DFT results

crystal  space group  method  onset of direct absorption at 1 per μm [eV]  theoretical onset above band gap [eV]  onset of direct absorption at 10 per μm [eV]  direct absorption at 589 nm [per μm]  efficiency of an ideal solar cell 0.5 μm thick by direct absorption [%]
MgTiO(BO3)  Pmc21  r2SCAN+U shifted to the HSE06 gap  2.99  0.07  4.89  0.00  3.4
ordered Na0.5Li0.5CdCl3  R3  r2SCAN shifted to the HSE06 gap  4.67  0.19  5.30  0.00  0.0
strontium gadolinium cobalt oxide (Sr3GdCoO6)  R-3c  r2SCAN+U shifted to the HSE06 gap  4.42  0.26  4.62  0.00  0.0
Zn2Pt3O8  C2/m  r2SCAN shifted to the HSE06 gap  2.99  0.21  3.49  0.00  4.3
FrCrMo2O8  P-3m1  r2SCAN+U shifted to the HSE06 gap  4.48  0.29  4.95  0.00  0.0
cesium iron palladium fluoride (CsFePdF6)  P312  r2SCAN+U shifted to the HSE06 gap  4.20  0.07  4.32  0.00  0.0
InO2H  Pnnm  r2SCAN shifted to the HSE06 gap  3.95  0.27  4.88  0.00  0.1
Ca3B2O6  Pnnm  r2SCAN shifted to the HSE06 gap  6.79  0.59  7.25  0.00  0.0
TlH5P2O8  C2/c  r2SCAN shifted to the HSE06 gap+SOC  6.19  0.00  6.34  0.00  0.0
strontium magnesium vanadium fluoride (SrMgVF6)  P-31c  r2SCAN+U shifted to the HSE06 gap  6.34  2.77  9.47  0.00  0.0
cesium rubidium magnesium fluoride (Cs2RbMgF5)  Immm  r2SCAN shifted to the HSE06 gap  7.85  0.19  8.53  0.00  0.0
RbKMn2Br6  C2/c  r2SCAN+U+rVV10 shifted to the HSE06 gap  4.93  0.05  5.30  0.00  0.0
cesium zinc actinium fluoride (CsZnAcF6)  Imma  r2SCAN shifted to the HSE06 gap  8.29  1.30  9.16  0.00  0.0
K2NaInBr6  P21/c  r2SCAN+rVV10 shifted to the HSE06 gap  3.92  0.10  4.23  0.00  0.1
cesium rubidium thallium iodide (Cs2RbTlI4)  P2/m  r2SCAN+rVV10 shifted to the HSE06 gap  4.36  0.14  4.81  0.00  0.0
C10H8Br4CdN2  P21/c  r2SCAN+rVV10 shifted to the HSE06 gap  4.67  0.40  4.86  0.00  0.0
C20H40Ag2N2O6S8  P-1  r2SCAN+rVV10 shifted to the HSE06 gap  4.53  0.18  5.80  0.00  0.0
S  P3221  r2SCAN+rVV10 shifted to the HSE06 gap  3.12  0.18  3.44  0.00  3.0
C6H17Cl2N3O5Pt  P-1  r2SCAN+rVV10 shifted to the HSE06 gap  4.09  0.04  4.64  0.00  0.0
Ba2CdS2F2  P-4m2  r2SCAN shifted to the HSE06 gap  3.41  0.06  4.26  0.00  1.6
RbHgBrF2  P21/m  r2SCAN+rVV10 shifted to the HSE06 gap  3.99  0.29  4.64  0.00  0.1
KCeP4O12  P21/c  r2SCAN+U shifted to the HSE06 gap  6.89  2.09  9.94  0.00  0.0
ordered Na1.5Li0.5ThS3  C2/m  r2SCAN shifted to the HSE06 gap  3.96  0.22  4.19  0.00  0.1
lanthanum zinc titanium oxide (La2ZnTiO6)  R-3  r2SCAN shifted to the HSE06 gap  4.86  0.01  4.97  0.00  0.0
yttrium silver gold oxide (Y2AgAuO4)  P-6m2  r2SCAN shifted to the HSE06 gap  3.68  0.24  3.99  0.00  0.6
Rb3ICl2  P-3m1  r2SCAN shifted to the HSE06 gap+SOC  4.87  0.39  6.02  0.00  0.0
silver bismuth nickel fluoride (AgBiNiF6)  P-31c  r2SCAN+U shifted to the HSE06 gap  4.80  0.28  5.27  0.00  0.0
copper osmium fluoride (CuOsF7)  Imma  r2SCAN shifted to the HSE06 gap  3.38  0.03  3.52  0.00  1.8
PaCs2I4Br2  C2/m  r2SCAN+rVV10 shifted to the HSE06 gap  4.28  1.01  5.39  0.00  0.0
C28H16Cd2N4O8  P-1  r2SCAN+rVV10 shifted to the HSE06 gap  3.58  0.11  3.93  0.00  0.6
potassium silver chloride (KAgCl2)  Cmcm  r2SCAN+rVV10 shifted to the HSE06 gap  3.82  0.21  5.30  0.00  0.2
brandtite (Ca2Mn(AsO4)2·2H2O)  -  r2SCAN+U shifted to the HSE06 gap  5.34  1.10  6.78  0.00  0.0